{"formula": "Fr2Rb3F6", "sg": "C2/m, monoclinic", "xc": "r²SCAN", "magnetic moment [μB per atom]": 0.1}
{"formula": "CaNi2Ga2", "sg": "I4/mmm", "xc": "r²SCAN", "magnetic moment [μB per atom]": 0.0}
{"formula": "YPaS3", "sg": "Pnma, orthorhombic", "xc": "r²SCAN", "magnetic moment [μB per atom]": 0.0}
{"formula": "Re2SCl8", "sg": "C2/m, monoclinic", "xc": "r²SCAN+rVV10", "magnetic moment [μB per atom]": 0.0}
{"formula": "AgRuBrCl6", "sg": "P1, triclinic", "xc": "r²SCAN+rVV10", "magnetic moment [μB per atom]": 0.2}
{"formula": "Cr2PaIO8", "sg": "Cmmm, orthorhombic", "xc": "r²SCAN", "magnetic moment [μB per atom]": 0.0}
{"formula": "MnRh6Cu", "sg": "P4/mmm", "xc": "r²SCAN", "magnetic moment [μB per atom]": 0.0}
{"formula": "VRh4Ga3", "sg": "P4/mmm, tetragonal", "xc": "r²SCAN", "magnetic moment [μB per atom]": 0.0}
{"formula": "Li4Sc3TaS8", "sg": "R-3m, rhombohedral", "xc": "r²SCAN", "magnetic moment [μB per atom]": 0.0}
{"formula": "Zr3Co6P5", "sg": "Pmmn, orthorhombic", "xc": "r²SCAN", "magnetic moment [μB per atom]": 0.0}
{"formula": "NpCl4 (neptunium tetrachloride)", "sg": "I4_1/amd, tetragonal", "xc": "r²SCAN+rVV10", "magnetic moment [μB per atom]": 0.6}
{"formula": "Cr(Se2O5)(SeO4)", "sg": "Cc, monoclinic", "xc": "r²SCAN", "magnetic moment [μB per atom]": 0.2}
{"formula": "FeCoGa", "sg": "I4mm, tetragonal", "xc": "r²SCAN", "magnetic moment [μB per atom]": 0.0}
{"formula": "SrScGa", "sg": "P4/nmm", "xc": "r²SCAN", "magnetic moment [μB per atom]": 0.0}
{"formula": "La2RhIrP2O2", "sg": "P-4m2, tetragonal", "xc": "r²SCAN", "magnetic moment [μB per atom]": 0.0}
{"formula": "Ti2RhIn", "sg": "P4/mmm, tetragonal", "xc": "r²SCAN", "magnetic moment [μB per atom]": 0.0}
{"formula": "Tl2WF6", "sg": "P2_1/c, monoclinic", "xc": "r²SCAN+U", "magnetic moment [μB per atom]": 0.2}
{"formula": "FeP2O7", "sg": "P21/c", "xc": "r²SCAN+U", "magnetic moment [μB per atom]": 0.6}
{"formula": "MnAu2Zn6", "sg": "C2/m", "xc": "r²SCAN", "magnetic moment [μB per atom]": 0.0}
{"formula": "KNpS2", "sg": "R-3m, rhombohedral", "xc": "r²SCAN+rVV10", "magnetic moment [μB per atom]": 1.0}
{"formula": "KBaGdMo3O12", "sg": "C2, monoclinic", "xc": "r²SCAN", "magnetic moment [μB per atom]": 0.0}
{"formula": "Ba3Bi2MnO9", "sg": "P-3m1", "xc": "r²SCAN+U", "magnetic moment [μB per atom]": 0.0}
{"formula": "La4ZnSi", "sg": "F-43m, cubic", "xc": "r²SCAN", "magnetic moment [μB per atom]": 0.2}
{"formula": "KZnCrCl6", "sg": "P-31c, trigonal", "xc": "r²SCAN+U+rVV10", "magnetic moment [μB per atom]": 0.3}
{"formula": "NaLiCe2Br8", "sg": "P2/m, monoclinic", "xc": "r²SCAN+U", "magnetic moment [μB per atom]": 0.0}
{"formula": "U2O3Cl4", "sg": "C2/m, monoclinic", "xc": "r²SCAN+rVV10", "magnetic moment [μB per atom]": 0.0}
{"formula": "C8H8Br2CoN2S2", "sg": "C2/c, monoclinic", "xc": "r²SCAN+rVV10", "magnetic moment [μB per atom]": 0.0}
{"formula": "Ca2Fe6P5", "sg": "I4/mmm", "xc": "r²SCAN", "magnetic moment [μB per atom]": 0.0}
{"formula": "C14H34B18CoOS4", "sg": "P1, triclinic", "xc": "r²SCAN+rVV10", "magnetic moment [μB per atom]": 0.0}
{"formula": "MgPdRh2O6", "sg": "Cmmm, orthorhombic", "xc": "r²SCAN", "magnetic moment [μB per atom]": 0.2}
{"formula": "SrCa2F7", "sg": "Cm, monoclinic", "xc": "r²SCAN", "magnetic moment [μB per atom]": 0.1}
{"formula": "La3AlGe3", "sg": "Imm2, orthorhombic", "xc": "r²SCAN", "magnetic moment [μB per atom]": 0.1}